First-principles data

formula	symmetry	system	method	result
rhombohedral Sn2TeBr2	R-3m, No. 166	hydrogen at an interstitial site	the study of a defect (r2SCAN+rVV10, against HSE06's band edges)	mid-gap defect formation energy in the most favourable chemical-potential limit 1.19 eV
CdTiO3	R3c	interstitial H	the study of a defect (r2SCAN, against HSE06's band edges)	mid-gap defect formation energy in the most favourable chemical-potential limit 0.43 eV
trigonal Be4AlSi2C4N	P3m1, No. 156	hydrogen at an interstitial site	the study of a defect (r2SCAN, against HSE06's band edges)	mid-gap defect formation energy in the most favourable chemical-potential limit 2.18 eV
tetragonal SrPbF4	P4/mmm, No. 123	yttrium substituting for strontium	the study of a defect (r2SCAN+rVV10, against HSE06's band edges, with one trapped carrier's self-interaction removed)	mid-gap defect formation energy in the most favourable chemical-potential limit -0.20 eV
monoclinic TeSe5	C2, No. 5	hydrogen at an interstitial site	the study of a defect (r2SCAN+rVV10, against HSE06's band edges)	mid-gap defect formation energy in the most favourable chemical-potential limit 1.60 eV
tetragonal Zr2O2SeS	P4mm, No. 99	hydrogen at an interstitial site	the study of a defect (r2SCAN+rVV10, against HSE06's band edges)	mid-gap defect formation energy in the most favourable chemical-potential limit 2.01 eV
tetragonal Cu2BeSiTe4	I-4, No. 82	hydrogen at an interstitial site	the study of a defect (r2SCAN+rVV10, against HSE06's band edges)	mid-gap defect formation energy in the most favourable chemical-potential limit 1.60 eV
tetragonal CdBe4Te5	I-4, No. 82	hydrogen at an interstitial site	the study of a defect (r2SCAN+rVV10, against HSE06's band edges)	mid-gap defect formation energy in the most favourable chemical-potential limit 1.67 eV
orthorhombic BeCN2	Cmc21, No. 36	hydrogen at an interstitial site	the study of a defect (r2SCAN, against HSE06's band edges)	mid-gap defect formation energy in the most favourable chemical-potential limit 0.53 eV
In2GaAlP4	I-4	Si on P's site	the study of a defect (r2SCAN+rVV10, against HSE06's band edges)	mid-gap defect formation energy in the most favourable chemical-potential limit 1.01 eV
magnesite (magnesium carbonate)	-	nickel at an interstitial site	the study of a defect (r2SCAN, against HSE06's band edges)	mid-gap defect formation energy in the most favourable chemical-potential limit 4.43 eV; formation energy of interstitial Ni at mid-gap, referenced to elemental Ni 4.43 eV
stannite-type copper zinc silicon selenide	-	hydrogen at an interstitial site	the study of a defect (r2SCAN, against HSE06's band edges)	mid-gap defect formation energy in the most favourable chemical-potential limit 1.93 eV
trigonal K2Pb2Ti2O7	P-3, No. 147	barium substituting for potassium	the study of a defect (r2SCAN, against HSE06's band edges, with one trapped carrier's self-interaction removed)	mid-gap defect formation energy in the most favourable chemical-potential limit -0.11 eV
tetragonal lanthanum vanadate	-	hydrogen at an interstitial site	the study of a defect (r2SCAN, against HSE06's band edges)	mid-gap defect formation energy in the most favourable chemical-potential limit 0.12 eV
Zn2GaPN4	I-4	Cu on Ga's site	the study of a defect (r2SCAN, against HSE06's band edges)	mid-gap defect formation energy in the most favourable chemical-potential limit 3.51 eV
rhombohedral antimony selenide	-	hydrogen at an interstitial site	the study of a defect (r2SCAN+rVV10, against HSE06's band edges)	mid-gap defect formation energy in the most favourable chemical-potential limit 1.34 eV
tetragonal ordered LiMgSb0.5As0.5	I-42d, No. 122	hydrogen at an interstitial site	the study of a defect (r2SCAN+rVV10, against HSE06's band edges)	mid-gap defect formation energy in the most favourable chemical-potential limit 1.94 eV
LiZr2Sn3TaO13	P21	interstitial H	the study of a defect (r2SCAN, against HSE06's band edges, with one trapped carrier's self-interaction removed)	mid-gap defect formation energy in the most favourable chemical-potential limit -0.20 eV
rhombohedral Mg2Be2As2Te	R-3m, No. 166	hydrogen at an interstitial site	the study of a defect (r2SCAN, against HSE06's band edges)	mid-gap defect formation energy in the most favourable chemical-potential limit 1.54 eV
GaAsSe	P3m1	interstitial H	the study of a defect (r2SCAN+rVV10, against HSE06's band edges)	mid-gap defect formation energy in the most favourable chemical-potential limit 1.36 eV
rhombohedral MgBe2S3	R3m, No. 160	phosphorus substituting for sulfur	the study of a defect (r2SCAN, against HSE06's band edges)	mid-gap defect formation energy in the most favourable chemical-potential limit 1.71 eV
monoclinic Ga2SiO5	C2/c, No. 15	fluorine at an interstitial site	the study of a defect (r2SCAN, against HSE06's band edges, with one trapped carrier's self-interaction removed)	mid-gap defect formation energy in the most favourable chemical-potential limit 4.09 eV; formation energy of interstitial F at mid-gap, referenced to elemental F 1.34 eV
GeSiO4	P3121	interstitial H	the study of a defect (r2SCAN, against HSE06's band edges)	mid-gap defect formation energy in the most favourable chemical-potential limit 1.00 eV
ZnBeTe2	I-42d	interstitial H	the study of a defect (r2SCAN, against HSE06's band edges)	mid-gap defect formation energy in the most favourable chemical-potential limit 1.85 eV
tetragonal ordered HfGe0.5Si0.5O4	I-4m2, No. 119	silver at an interstitial site	the study of a defect (r2SCAN, against HSE06's band edges)	mid-gap defect formation energy in the most favourable chemical-potential limit 4.89 eV; formation energy of interstitial Ag at mid-gap, referenced to elemental Ag 4.89 eV
rhombohedral ordered Ga0.5Al0.5BO3	R-3, No. 148	gold at an interstitial site	the study of a defect (r2SCAN, against HSE06's band edges)	mid-gap defect formation energy in the most favourable chemical-potential limit 9.25 eV; formation energy of interstitial Au at mid-gap, referenced to elemental Au 9.25 eV
monoclinic aluminum telluride	Cc, No. 9	antimony substituting for tellurium	the study of a defect (r2SCAN+rVV10, against HSE06's band edges)	mid-gap defect formation energy in the most favourable chemical-potential limit 0.84 eV
tetragonal Rb2MgCl4	I4/mmm, No. 139	hydrogen at an interstitial site	the study of a defect (r2SCAN, against HSE06's band edges)	mid-gap defect formation energy in the most favourable chemical-potential limit 2.23 eV; formation energy of H_i⁺ at the VBM -0.89 eV
cubic Hg3BeTe4	P-43m, No. 215	hydrogen at an interstitial site	the study of a defect (r2SCAN+rVV10, against HSE06's band edges)	mid-gap defect formation energy in the most favourable chemical-potential limit 1.55 eV
tetragonal Cu2BeGeSe4	I-4, No. 82	hydrogen at an interstitial site	the study of a defect (r2SCAN+rVV10, against HSE06's band edges)	mid-gap defect formation energy in the most favourable chemical-potential limit 1.95 eV
tetragonal LiZnAsS4	I-4, No. 82	germanium substituting for arsenic	the study of a defect (r2SCAN+rVV10, against HSE06's band edges, with one trapped carrier's self-interaction removed)	mid-gap defect formation energy in the most favourable chemical-potential limit 0.50 eV
tetragonal GaAl6Sb7	I-4m2, No. 119	hydrogen at an interstitial site	the study of a defect (r2SCAN+rVV10, against HSE06's band edges)	mid-gap defect formation energy in the most favourable chemical-potential limit 1.70 eV